TaRh (P4/mmm, No. 123) by r²SCAN+SOC => DOS within ~0.2 eV of EF 0.720 states/eV per atom
MgNiAl2 (Cmcm, No. 63) by N12 => DOS within ~0.2 eV of EF 0.342 states/eV per atom
AuCd5 (P-62m, No. 189), lattice parameters set to AuAg5 values by HISS => DOS within ~0.2 eV of EF 0.182 states/eV per atom
CdPtNiPb (F-43m, No. 216) by LDA => DOS within ~0.2 eV of EF 0.489 states/eV per atom, mean Fermi velocity ⟨vF⟩ 6.107 10⁵ m/s, G_VRH 19.37 GPa, Hill-averaged Young's modulus 55.65 GPa, C11 156.5 GPa, C12 140.1 GPa
HfZrCSi (Pmn21, No. 31) by PBEsol => DOS within ~0.2 eV of EF 0.475 states/eV per atom, G_VRH 47.04 GPa, Hill-averaged Young's modulus 116.0 GPa, Hill-averaged Poisson ratio 0.233, polycrystalline P-wave velocity 4.040 km/s, transverse elastic wave velocity in the polycrystal 2.382 km/s
Ta2CB (P-3m1, No. 164), lattice parameters set to Ta2CN values by PBEsol => DOS within ~0.2 eV of EF 0.737 states/eV per atom
Ta2VPt (P4/mmm, No. 123) by r2SCAN => DOS within ~0.2 eV of EF 0.874 states/eV per atom, mean Fermi velocity ⟨vF⟩ 3.721 10⁵ m/s, orientationally averaged unscreened plasma frequency 4.980 eV, basal-plane Drude plasma energy ħω_p 5.185 eV, free-carrier plasma energy in the c direction 4.541 eV, product of resistivity and electron mean free path, averaged over directions 8.949 10⁻¹⁶ Ω m²
Ba2MnO3 (Immm, No. 71) by r2SCAN => DOS within ~0.2 eV of EF 0.124 states/eV per atom, spin polarization near EF 3.09 %, largest local magnetic moment (spin contribution) 3.175 μB
KNaIn2Si2 (P4mm, No. 99) by GAM => DOS within ~0.2 eV of EF 0.162 states/eV per atom
BaCa2Al (P4/mmm, No. 123) by PBEsol => DOS within ~0.2 eV of EF 1.149 states/eV per atom, mean Fermi velocity ⟨vF⟩ 3.090 10⁵ m/s, G_VRH 14.10 GPa, Hill-averaged Young's modulus 34.06 GPa, C11 40.60 GPa, C12 5.17 GPa
cubic BaFeO3, biaxially strained by +1.2% in the (111) plane by HISS => DOS within ~0.2 eV of EF 0.089 states/eV per atom, spin polarization near EF 100 %, largest local magnetic moment (spin contribution) 3.879 μB, E(ε) − E(0) 4.023 meV atom⁻¹, average in-plane stress (tensile positive) 4.314 GPa
CaSc2Au3 (P4/mmm, No. 123), lattice parameters set to CaY2Au3 values by HISS => DOS within ~0.2 eV of EF 0.569 states/eV per atom
TaV5 (Cmmm, No. 65), lattice parameters set to TaW5 values by TPSS => DOS within ~0.2 eV of EF 1.983 states/eV per atom
Ti2Ni (I4/mmm, No. 139), biaxially strained by -1.2% in the (001) plane by WC => DOS within ~0.2 eV of EF 0.815 states/eV per atom, mean Fermi velocity ⟨vF⟩ 3.209 10⁵ m/s
Ba2ZnIn3 (Cm), on the lattice of Ba2MgIn3 by r2SCAN => DOS within ~0.2 eV of EF 0.460 states/eV per atom, orientationally averaged unscreened plasma frequency 2.691 eV, product of resistivity and electron mean free path, averaged over directions 33.44 10⁻¹⁶ Ω m²
Mo3Ir (Pm-3n), -1% uniaxial strain along [111] by LDA => DOS within ~0.2 eV of EF 1.135 states/eV per atom
Nb2CN (P63/mmc, No. 194) by rSCAN => DOS within ~0.2 eV of EF 0.357 states/eV per atom
InAg2Bi (Pm), at 8 GPa by r2SCAN => DOS within ~0.2 eV of EF 0.323 states/eV per atom, mean Fermi velocity ⟨vF⟩ 9.056 10⁵ m/s
BaSrPdAg (Amm2, No. 38), biaxially strained by +2% in the (001) plane by r²SCAN+SOC => DOS within ~0.2 eV of EF 0.513 states/eV per atom, mean Fermi velocity ⟨vF⟩ 4.848 10⁵ m/s, E(ε) − E(0) 3.785 meV atom⁻¹, average in-plane stress (tensile positive) 0.946 GPa
Ta5Ru (Cmmm), +4.5% uniaxial strain along [100], other dimensions held by PBEsol => DOS within ~0.2 eV of EF 0.784 states/eV per atom, E(ε) − E(0) 31.80 meV atom⁻¹, tension-positive uniaxial stress 13.23 GPa
PdAl3 (P21/m) by HISS (remark: doubtful: the k-mesh, or the interpolation on it, may be too coarse) => DOS within ~0.2 eV of EF 0.220 states/eV per atom
TiIrGe (P-6m2, No. 187), ε_[0001] = +1.5%, uniaxial by r2SCAN => DOS within ~0.2 eV of EF 0.709 states/eV per atom, mean Fermi velocity ⟨vF⟩ 3.954 10⁵ m/s, E(ε) − E(0) 3.470 meV atom⁻¹, tension-positive uniaxial stress 4.615 GPa
CdNbPt2 (P4/mmm) by BEEF-vdW => DOS within ~0.2 eV of EF 0.442 states/eV per atom, mean Fermi velocity ⟨vF⟩ 5.843 10⁵ m/s
titanium mononitride (P63/mmc, No. 194), wurtzite input cell by r2SCAN => DOS within ~0.2 eV of EF 0.479 states/eV per atom, mean Fermi velocity ⟨vF⟩ 4.942 10⁵ m/s, orientationally averaged unscreened plasma frequency 5.617 eV, basal-plane Drude plasma energy ħω_p 5.263 eV, free-carrier plasma energy in the c direction 6.264 eV, product of resistivity and electron mean free path, averaged over directions 8.620 10⁻¹⁶ Ω m²; vs expt.: TiN (Fm-3m): plasma energy 7 eV